{"compound": "Sr2Co2CP2", "space_group": "C2/m, #12", "method": "HSE", "calculated electronic band gap [eV]": 0.00}
{"compound": "NaIrIn3", "space_group": "Cmmm, #65", "method": "r²SCAN", "bare intraband plasma frequency ħω_p [eV]": 3.99, "lowest bare plasma energy over all polarisations [eV]": 3.27, "ħω of the lowest plasmon [eV]": 12.37, "fraction of incident sunlight absorbed by an opaque specimen [%]": 42, "visible light transmittance of a 10 nm film [%]": 23, "width of the hyperbolic region [eV]": 0.00}
{"compound": "Pb2ScUS6", "space_group": "P21/c", "method": "r²SCAN", "effective electron mass in the c direction [m0]": 1.5, "electron effective mass along [010] [m0]": 1.7, "effective electron mass along a* [m0]": 4.4}
{"compound": "La4Ni3Bi8", "space_group": "P-4m2, #115", "method": "r2SCAN+rVV10", "mean Bader charge on lanthanum atoms [e]": 1.47, "mean Bader charge on nickel atoms [e]": -0.38, "mean Bader charge on bismuth atoms [e]": -0.59}
{"compound": "BaPt2Zn", "space_group": "R-3m, #166", "method": "r²SCAN", "ε2 at 0.5 eV excluding the intraband (Drude) term": 25, "ε2 at 0.75 eV excluding the intraband (Drude) term": 12, "ε2 at 1 eV excluding the intraband (Drude) term": 9.6, "ε2 at 1.25 eV excluding the intraband (Drude) term": 15, "ε2 at 1.5 eV excluding the intraband (Drude) term": 14, "ε2 at 2 eV excluding the intraband (Drude) term": 8.1}
{"compound": "LiBiTi2O6", "space_group": "R3, #146", "method": "r2SCAN shifted to the HSE06 gap + SOC", "index of refraction at 589 nm for light polarized perpendicular to the c-axis": 2.56, "refractive index nc at 589 nm": 2.38}
{"compound": "Li4CdO3", "space_group": "R-3m, #166", "method": "r²SCAN", "Cd 4d orbital occupancy per atom": 10, "Cd 4d-band center vs. VBM (occupied states) [eV]": -6.48, "O 2p orbital occupancy per atom": 5.4, "O 2p-band center vs. VBM (occupied states) [eV]": -1.44}
{"compound": "C2H14F2Fe2N2O10S2", "space_group": "P-1, #2", "method": "r2SCAN+U+rVV10", "E_hull [meV/atom]": 53, "ρ [g cm⁻³]": 2.46}
{"compound": "NaEuVO4", "space_group": "Cmcm, #63", "method": "r²SCAN", "resistivity–mean free path product along the worst axis [×10⁻¹⁶ Ω m²]": 856, "transport spin polarization Pt [%]": 100}
{"compound": "Na2HgF4", "space_group": "I4_1/amd, #141", "method": "r2SCAN shifted to the HSE06 gap", "refractive index extrapolated to infinite wavelength": 1.54, "electronic dielectric constant": 2.36, "real refractive index (589 nm)": 1.55, "static electronic birefringence": 0.041, "Δn at 589 nm": 0.046, "Abbe number": 43}
{"compound": "Zr3CoGa5", "space_group": "P-62m, #189", "method": "r²SCAN", "ε2 at 0.5 eV excluding the intraband (Drude) term": 26, "ε2 at 0.75 eV excluding the intraband (Drude) term": 16, "ε2 at 1 eV excluding the intraband (Drude) term": 17, "ε2 at 1.25 eV excluding the intraband (Drude) term": 22, "ε2 at 1.5 eV excluding the intraband (Drude) term": 25, "ε2 at 2 eV excluding the intraband (Drude) term": 28}
{"compound": "Li4MgRh3O8", "space_group": "R-3m, #166", "method": "r²SCAN", "ωp [eV]": 0.40, "RMS Fermi velocity [×10⁵ m/s]": 1.19, "resistivity–mean free path product (ρλ) [×10⁻¹⁶ Ω m²]": 414, "min. plasma freq. [eV]": 0.03, "maximum Drude plasma frequency [eV]": 0.49, "resistivity × MFP along the best axis [×10⁻¹⁶ Ω m²]": 277}
{"compound": "Bi2MoO4(TeO3)2", "space_group": "C2/c, #15", "method": "HSE", "calculated electronic band gap [eV]": 3.41}
{"compound": "Hf6AuAs2", "space_group": "P-62m, #189", "method": "r²SCAN", "As-site Vzz [×10²¹ V/m²]": 0.19, "electric field gradient asymmetry η at the arsenic nucleus": 0.00, "magnitude of the As quadrupole coupling constant [MHz]": 1.40, "highest pure quadrupole resonance frequency of arsenic [MHz]": 0.700}
{"compound": "Ba5Ga2Bi", "space_group": "I4/mcm, #140", "method": "r²SCAN", "Ba 5p orbital occupancy per atom": 6.0, "normalized first moment of the occupied Ba 5p projected density of states about EF [eV]": -14.43, "Ga 4s orbital occupancy per atom": 1.5, "normalized first moment of the occupied Ga 4s projected density of states about EF [eV]": -5.56, "Ga 4p orbital occupancy per atom": 3.1, "normalized first moment of the occupied Ga 4p projected density of states about EF [eV]": -1.07}
{"compound": "cadmium germanium nitride", "space_group": "Pna2_1, #33", "method": "r2SCAN shifted to the HSE06 gap", "n (E ∥ a, λ = 589 nm)": 2.49, "refractive index nb at 589 nm": 2.51, "refractive index nc at 589 nm": 2.51}